DFT results

reaction AlH(CH3)2(g) + SiHCl3(g) → AlH(SiCl3)(CH3)(g) + CH4(g)
functional: ωB97X-D3(BJ)
activation entropy at 298 K and 1 bar (from separated reactants, singlet path): -161.2 J/(mol K)
zero-point contribution to the activation enthalpy (from separated reactants, singlet path): 1.1 kJ/mol

the gas-phase abstraction Ir(MeCp)(chd) + CH3 → Ir(cyclo[C(CH2)CHCHCHCH])(chd) + CH4, chd: 1,3-cyclohexadiene
functional: ωB97X-D3(BJ)
activation entropy at 298 K and 1 bar (from separated reactants, doublet path): -143.9 J/(mol K)
zero-point contribution to the activation enthalpy (from separated reactants, doublet path): -2.4 kJ/mol